{"formula": "monoclinic tantalum pentoxide", "sg": "C2/m", "case": "negative charge carriers (e⁻)", "xc": "HSE06 + spin-orbit coupling", "S at carrier concentration 1e+18 cm⁻³ and T = 300 K [uV/K]": -453, "S at carrier concentration 1e+19 cm⁻³ and T = 300 K [uV/K]": -260, "S at carrier concentration 1e+20 cm⁻³ and T = 300 K [uV/K]": -105, "S at carrier concentration 1e+21 cm⁻³ and T = 300 K [uV/K]": -46}
{"formula": "FeAsSe", "sg": "P21/c", "xc": "r²SCAN", "one-dimensional r.m.s. amplitude of vibration of iron atoms at 0 K [Å]": 0.035, "one-dimensional r.m.s. amplitude of vibration of arsenic atoms at 0 K [Å]": 0.036, "one-dimensional r.m.s. amplitude of vibration of selenium atoms at 0 K [Å]": 0.034}
{"formula": "trigonal ordered Hg0.8Cd0.2S", "sg": "P3m1", "case": "negative charge carriers (e⁻)", "xc": "r²SCAN + spin-orbit coupling", "remark": "The undoped crystal's own electrons and holes change the coefficient by 10 μV/K or more up to 10¹⁸ per cm³ at 600 K and up to 10¹⁹ at 900 K, and the second set's often at heavier doping and lower temperature too. Those values hang on the gap, and on giving electrons and holes the same relaxation time. r2SCAN usually makes a gap too narrow. HSE06 gives these bands a gap of 0.64 eV", "S at carrier concentration 1e+18 cm⁻³ and T = 300 K [uV/K]": -104, "S at carrier concentration 1e+19 cm⁻³ and T = 300 K [uV/K]": -40}
{"formula": "trigonal Sr3SeS2", "sg": "P-3m1", "case": "negative charge carriers (e⁻)", "xc": "r²SCAN + spin-orbit coupling", "S at carrier concentration 1e+18 cm⁻³ and T = 300 K [uV/K]": -495, "S at carrier concentration 1e+19 cm⁻³ and T = 300 K [uV/K]": -300, "S at carrier concentration 1e+20 cm⁻³ and T = 300 K [uV/K]": -124, "S at carrier concentration 1e+21 cm⁻³ and T = 300 K [uV/K]": -32}
{"formula": "monoclinic thallium(I) oxalate", "sg": "P21/c", "case": "negative charge carriers (e⁻)", "xc": "r²SCAN + spin-orbit coupling", "S at carrier concentration 1e+18 cm⁻³ and T = 300 K [uV/K]": -634, "S at carrier concentration 1e+19 cm⁻³ and T = 300 K [uV/K]": -437, "S at carrier concentration 1e+20 cm⁻³ and T = 300 K [uV/K]": -247, "S at carrier concentration 1e+21 cm⁻³ and T = 300 K [uV/K]": -98}
{"formula": "orthorhombic BaY2Te4", "sg": "Pnma", "case": "evaluated at temperature T = 600 K", "xc": "r²SCAN+rVV10", "upper cut-off frequency enclosing 50% of the integrated spectral thermal conductivity κ(ω) [cm⁻¹]": 35, "upper cut-off frequency enclosing 90% of the integrated spectral thermal conductivity κ(ω) [cm⁻¹]": 86}
{"formula": "Ca2V2O7(O2)", "sg": "C2/c", "xc": "r²SCAN", "slope of ω(P) for the highest-energy phonon [cm-1/GPa]": -0.1, "mode Grüneisen parameter of the highest-frequency phonon": 0.00, "minimum Grüneisen coefficient of vibrational modes with wavenumbers of at least 50 cm-1": -3.2, "bulk modulus B [GPa]": 42}
{"formula": "monoclinic KMgBr2Cl", "sg": "P21/m", "xc": "r²SCAN", "average electronic dielectric constant": 2.80, "average static dielectric constant": 7.3, "average polar phonon energy [meV]": 25, "mean energy of the phonon modes ⟨Eph⟩ [meV]": 17}
{"formula": "rhombohedral MgRh4Ga3", "sg": "R-3m", "xc": "r²SCAN", "electron-phonon coupling parameter λep": 0.07, "proportion of the total e-ph coupling strength λ carried by the three lowest-lying branches [%]": 27, "Tc [K]": 0.00, "anisotropic superconducting transition temperature [K]": 0.00, "renormalized Sommerfeld coefficient γ0(1 + λep) [mJ/(K² mol of formula units)]": 4.5, "Fermi-level density of states g(EF) summed over spin [per eV per atom]": 0.22}
{"formula": "monoclinic Ba2Ta6O15(TeO3)2", "sg": "C2/m", "case": "holes", "xc": "HSE06 + spin-orbit coupling", "S at carrier concentration 1e+18 cm⁻³ and T = 300 K [uV/K]": 690, "S at carrier concentration 1e+19 cm⁻³ and T = 300 K [uV/K]": 492, "S at carrier concentration 1e+20 cm⁻³ and T = 300 K [uV/K]": 300, "S at carrier concentration 1e+21 cm⁻³ and T = 300 K [uV/K]": 142}
{"formula": "Cu2InGaTe2Se2", "sg": "C2", "xc": "r²SCAN+rVV10", "average on-site harmonic force constant for copper [N/m]": 64, "average on-site harmonic force constant for indium [N/m]": 128, "average on-site harmonic force constant for gallium [N/m]": 131, "average on-site harmonic force constant for tellurium [N/m]": 138, "average on-site harmonic force constant for selenium [N/m]": 126}
{"formula": "orthorhombic perovskite sodium iron trifluoride", "xc": "r²SCAN+U", "average on-site harmonic force constant for sodium [N/m]": 52, "average on-site harmonic force constant for iron [N/m]": 201, "average on-site harmonic force constant for fluorine [N/m]": 91}
{"formula": "CuO", "sg": "P42/mmc", "xc": "PBEsol+U", "ωLO,max [cm⁻¹]": 608}
{"formula": "CuGa3As2Se2", "sg": "P-4m2", "xc": "r²SCAN", "one-dimensional r.m.s. amplitude of vibration of copper atoms at 0 K [Å]": 0.053, "one-dimensional r.m.s. amplitude of vibration of gallium atoms at 0 K [Å]": 0.043, "one-dimensional r.m.s. amplitude of vibration of arsenic atoms at 0 K [Å]": 0.040, "one-dimensional r.m.s. amplitude of vibration of selenium atoms at 0 K [Å]": 0.041}
{"formula": "monoclinic lanthanum niobate", "sg": "P2/c", "case": "holes", "xc": "r²SCAN + spin-orbit coupling", "highest power factor normalised by the relaxation time at room temperature [×10¹⁰ W/(m K² s)]": 12, "highest power factor normalised by the relaxation time at 600 K [×10¹⁰ W/(m K² s)]": 25, "highest power factor normalised by the relaxation time at 900 K [×10¹⁰ W/(m K² s)]": 31}
{"formula": "triclinic Bi14MoO24", "sg": "P1", "xc": "r²SCAN", "remark": "signs depend on the cell's orientation", "SHG coefficient d33 [pm/V]": -2.01, "SHG coefficient d32 [pm/V]": 0.83, "SHG coefficient d16 [pm/V]": -0.74, "SHG coefficient d12 [pm/V]": 0.72, "SHG coefficient d31 [pm/V]": 0.69, "SHG coefficient d22 [pm/V]": 0.53}
{"formula": "cubic Pu3Pb", "sg": "Pm-3m", "xc": "r²SCAN", "ΔEf [eV atom⁻¹]": -0.47}
{"formula": "BaLaAuTeSe2", "sg": "Cmcm", "xc": "HSE06", "electronic dielectric constant": 6.92, "RI": 2.63, "linear birefringence": 0.230, "reflectance R (hν < Eg)": 0.202, "high-frequency polarizability α∞ [Å³ per formula unit]": 29.3}
{"formula": "monoclinic BaMg2Al2N4", "sg": "Cm", "xc": "r²SCAN", "one-dimensional r.m.s. amplitude of vibration of barium atoms at 298 K [Å]": 0.075, "one-dimensional r.m.s. amplitude of vibration of magnesium atoms at 298 K [Å]": 0.072, "one-dimensional r.m.s. amplitude of vibration of aluminum atoms at 298 K [Å]": 0.060, "one-dimensional r.m.s. amplitude of vibration of nitrogen atoms at 298 K [Å]": 0.068}
{"formula": "Fr2TcCl6", "sg": "Fm-3m", "xc": "r²SCAN+rVV10", "mass-specific isochoric heat capacity at 298 K [J g⁻¹ K⁻¹]": 0.280}
{"formula": "diindium pentatelluride(I)", "sg": "Cc", "xc": "r²SCAN+rVV10", "remark": "without LO-TO splitting", "highest Γ-point phonon frequency [cm⁻¹]": 203}
{"formula": "LiAlGe", "sg": "F-43m", "case": "electrons", "xc": "r²SCAN + spin-orbit coupling", "remark": "The undoped crystal's own electrons and holes change the coefficient by 10 μV/K or more up to 10¹⁸ per cm³ at 300 K, up to 10¹⁹ at 600 K and up to 10²⁰ at 900 K, and the second set's often at heavier doping and lower temperature too. Those values, of which some even have their sign reversed, hang on the gap, and on giving electrons and holes the same relaxation time. r2SCAN usually makes a gap too narrow. HSE06 gives these bands a gap of 0.35 eV", "S at carrier concentration 1e+18 cm⁻³ and T = 900 K [uV/K]": 8, "S at carrier concentration 1e+19 cm⁻³ and T = 900 K [uV/K]": -69, "S at carrier concentration 1e+20 cm⁻³ and T = 900 K [uV/K]": -180, "S at carrier concentration 1e+21 cm⁻³ and T = 900 K [uV/K]": -70}
{"formula": "C4H12N2NiO6S2", "sg": "P21/c", "xc": "r²SCAN+rVV10", "average phonon frequency of the N atoms [cm⁻¹]": 677, "average phonon frequency of the H atoms [cm⁻¹]": 1735, "average phonon frequency of the Ni atoms [cm⁻¹]": 206, "average phonon frequency of the C atoms [cm⁻¹]": 823, "average phonon frequency of the O atoms [cm⁻¹]": 491, "average phonon frequency of the S atoms [cm⁻¹]": 651}
{"formula": "SrCaZnAsP", "sg": "Cmc21", "xc": "r²SCAN", "average ħω_LO [meV]": 30}